We ran LDA on Cd2ScIn3O8 (R-3m) and found that its alloy formation enthalpy from the Fd-3m parent compounds CdIn2O4 and CdSc2O4 is 21.51 meV/atom.